We ran G0W0@r2SCAN (with r2SCAN's spin-orbit coupling added) on Bi2Se3 (C2/m) and found that its calculated least direct gap by G0W0 with spin-orbit coupling is 0.93 eV and its calculated excess of the least direct gap over the band gap by G0W0 with spin-orbit coupling is 0.01 eV.
We ran G0W0@r2SCAN (with r2SCAN's spin-orbit coupling added) on γ-In2Se3 (P61) and found that its calculated least direct gap by G0W0 with spin-orbit coupling is 2.24 eV and its calculated excess of the least direct gap over the band gap by G0W0 with spin-orbit coupling is 0.00 eV.